Compound  Space group  Case  Method  Remark  Result  experiment
TiZrMg2N4  P2/m, no. 10  substitutional P impurity at the N site (next to 3 Mg, 1 Ti and 2 Zr), 1 in 16  r²SCAN  -  lattice constant a 5.454 Å; lattice constant b 3.196 Å; lattice constant c 5.441 Å; mean distance from the doped site to its 6 nearest neighbours 2.415 Å; change in volume per atom 5.688 %  -
Zr5MoRh4  P4/mmm  (110) surface, 4.7 Å film  rMS-RPBEl  doubtful  density of states within about 0.2 eV of the Fermi level 0.931 states/eV per atom  -
SnO2  Fd-3m, no. 227  -  LDA  -  bulk modulus 90 GPa  SnO2 (rutile, P42/mnm): bulk modulus 212.3 GPa
AgCuAl2Se4  Amm2  -  B1WC  -  calculated band gap 1.8 eV  -
GaCuNiRh(110)  F-43m, no. 216  10.2 Å film  r²SCAN  -  mean distance to the nearest neighbour 2.482 Å; distance between the film's outermost nuclei 8.379 Å; shortest distance between two atoms 2.423 Å  -
AlZr4(110)  I4/m, no. 87  5.0 Å film  GGA-PBEsol  -  work function 3.4 eV  -
Cu2CaSrCl8  I422, no. 97  -  vdW-DF2  -  reflectance at 589 nm 12.97 %; refractive index at 589 nm 1.985; extinction coefficient at 589 nm 0.461; refractive index at 193 nm 2.436; extinction coefficient at 193 nm 0.805  -
In2Ag3La(10-10)  P63/mmc, no. 194  4.1 Å film  PET-OMAD-S (machine-learned potential)  -  surface energy 0.9 J/m2  -
GaTi  I41/amd, no. 141  -  LDA  -  density of states within about 0.2 eV of the Fermi level 0.772 states/eV per atom  -
GaIn2N3  R3, no. 146  neutral In vacancy (site 1 of 2), 24-atom cell  r²SCAN  -  mean outward shift of the defect site's first shell of neighbours 0.307 Å; largest shift of a host atom 0.378 Å  -
W2Ta6Ca6N15Cl  R3m, no. 160  -  SCAN+rVV10  -  density of states within about 0.4 eV of the Fermi level 0.369 states/eV per atom  -
Sc6Se5S(010)  C2/m, no. 12  17.1 Å film  LDA  doubtful: it includes the strain energy of another functional's geometry  surface energy 1.0 J/m2  -
Ta3CSe3  -  neutral Ta vacancy in a sheet, 28-atom cell, from the pure elements  PET-MAD-S 1.6 (machine-learned potential)  -  formation energy 3.9 eV  -
ZrNH  P4/nmm, no. 129  -  HSE  -  median energy of the optical transitions 6.129 eV  -
Sn2Ir3Sc2  R3m, no. 160  neutral antisite Sn on the Ir sublattice (site 2 of 3), 28-atom cell  r²SCAN  -  density of states within about 0.4 eV of the Fermi level 0.277 states/eV per atom  -
Mg5IrPd4  P4/mmm  -  PET-OMAD-S (machine-learned potential)  -  lowest optical phonon at the zone centre (negative if imaginary) 58.06 cm⁻¹  -